DFT results

| formula | symmetry | case | theory | remark | ΔE_rxn per atom removed (overall reaction) [eV] |
|---|---|---|---|---|---|
| surface-fluorinated monoclinic HfO2(-111) (F coverage: 18.3 atoms/nm²) | - | reaction Hf* + 4 F* + 3 CH3OH(g) → Hf vacancy + HfF(OCH3)3(g) + 3 HF(g) at a top Hf atom (originally bonded to 6 F; already out on the surface, 6.3 Å from its lattice site), for a reconstructed variant of the surface, lateral cell area 1.31 nm² | ωB97M-V//r²SCAN+rVV10 | r2SCAN+rVV10 missed its lab check on which materials etch; the surface has many rebuilt forms, and lower ones may exist; the surface is metastable, as it has a lower form | 3.82 |
| ScF3(100) at its fivefold site | - | reaction Sc* + 3 F* + 2 H2O(g) → Sc vacancy + ScF(OH)2(g) + 2 HF(g) at a top Sc atom (originally bonded to 5 F), 1.62 nm² cell | ωB97M-V//r²SCAN+rVV10 | r2SCAN+rVV10 missed its lab check on which materials etch; includes a rearrangement of the surface; the vacancy's form may be peculiar to r2SCAN+rVV10 | 6.60 |
| (110) surface of ZnF2 | - | reaction Zn* + 2 F* + 2 Htfac(g) → Zn vacancy + Zn(tfac)2(g) + 2 HF(g) (tfac = trifluoroacetylacetonate) at a top Zn atom (originally bonded to 5 F), A = 1.65 nm² per surface cell | RPBE//r²SCAN+rVV10 | r2SCAN+rVV10 missed its lab check on which materials etch | 1.26 |
| (111) surface of CdF2 | - | reaction Cd* + 2 F* + SiH4(g) → Cd vacancy + CdHF(g) + SiH3F(g) at a top Cd atom (originally bonded to 7 F), A = 1.50 nm² per surface cell | ωB97M-V//r²SCAN+rVV10 | r2SCAN+rVV10 missed its lab check on which materials etch | 3.51 |
| bulk PbF2 | Fm-3m | etch reaction PbF2(s) + HBr(g) → PbFBr(g) + HF(g) | ωB97M-V//r²SCAN+rVV10 | only r2SCAN+rVV10 has a lab check's verdict | 1.95 |
| (10-14) surface of MnCl2 | - | reaction Mn* + 2 Cl* + HBr(g) → Mn vacancy + MnClBr(g) + HCl(g) at a top Mn atom (originally bonded to 5 Cl), A = 1.58 nm² per surface cell | r²SCAN+rVV10 | this method missed its lab check on which materials etch | 2.71 |
| (110) surface of NiF2 | - | reaction Ni* + 2 F* + CH3OH(g) → Ni vacancy + NiF(OCH3)(g) + HF(g) at a top Ni atom (originally bonded to 5 F), A = 1.20 nm² per surface cell | RPBE//r²SCAN+rVV10 | r2SCAN+rVV10 missed its lab check on which materials etch | 2.64 |
| bare Cu2O(111) surface | - | reaction Cu* + HCl(g) + PMe3(g) → Cu vacancy holding 1 H + CuCl(PMe3)(g) at a top Cu atom (originally bonded to 1 O), A = 1.24 nm² per surface cell | HSE06-D3(BJ)//r²SCAN+rVV10 | not checked against measurements; its electronic state is in doubt | -0.06 |
| (-111) surface of HfF4 | - | reaction Hf* + 4 F* + HCl(g) → Hf vacancy + HfF3Cl(g) + HF(g) at a top Hf atom (originally bonded to 6 F), A = 1.78 nm² per surface cell | HSE06-D3(BJ)//r²SCAN+rVV10 | r2SCAN+rVV10 missed its lab check on which materials etch | 2.92 |
| CrF3 bulk phase | R-3c | etch reaction CrF3(s) + H(Me2amd)(g) → CrF2(Me2amd)(g) + HF(g) (Me2amd = N,N'-dimethylacetamidinate) | RPBE//r²SCAN+rVV10 | only r2SCAN+rVV10 has a lab check's verdict | 1.59 |
| (110) surface of CuCl | - | reaction Cu* + Cl* + CNCH3(g) → Cu vacancy + CuCl(CNCH3)(g) at a top Cu atom (originally bonded to 3 Cl), A = 1.60 nm² per surface cell | HSE06-D3(BJ)//r²SCAN+rVV10 | not checked against measurements; the whole slab distorted, so it may not be the real surface | 0.61 |
| bare bixbyite-type Y2O3(111) | - | reaction Y* + 3 HCl(g) + PEt3(g) → Y vacancy holding 3 H + YCl3(PEt3)(g) at a top Y atom (originally bonded to 5 O), A = 1.94 nm² per surface cell | rev-vdW-DF2//r²SCAN+rVV10 | not checked against measurements | -1.60 |
| clean α-Al2O3(0001) surface | - | reaction Al* + 3 HCl(g) + 2 THF(g) → Al vacancy holding 3 H + AlCl3(THF)2(g) at a top Al atom (originally bonded to 3 O), A = 1.37 nm² per surface cell | HSE06-D3(BJ)//r²SCAN+rVV10 | not checked against measurements | -3.42 |
| HfF4(100) with one added HfF4 unit | - | reaction Hf* + 4 F* + 4 Zn(C2H5)2(g) → Hf(C2H5)4(g) + 4 ZnF(C2H5)(g) at the added Hf atom (originally bonded to 6 F), A = 1.52 nm² per surface cell | ωB97M-V//r²SCAN+rVV10 | r2SCAN+rVV10 missed its lab check on which materials etch | 7.06 |
| Ni(s) | Fm-3m | etch reaction Ni(s) + 3 PF3(g) → Ni(PF3)3(g) | r²SCAN+rVV10 | - | -0.75 |
| β-ZrF4(100) decorated with a single ZrF4 unit | - | reaction Zr* + 4 F* + 3 Hacnac(g) → ZrF(acnac)3(g) + 3 HF(g) (acnac = 4-iminopent-2-en-2-olate) at the added Zr atom (originally bonded to 6 F), A = 1.54 nm² per surface cell | r²SCAN+rVV10 | this method missed its lab check on which materials etch | 2.47 |